formula, symmetry, case, method, result
BiAgSBr₂, "Cmcm, orthorhombic", -, LAK, calculated smallest direct gap 1.012 eV
Ga3Al2AsSb4, R3m, -2.4% uniaxial strain along [0001], hybrid DFT (HSE06), "calculated smallest direct gap 0.221 eV; energy relative to the unstrained cell 5.426 meV/atom; uniaxial stress, positive in tension -2.584 GPa"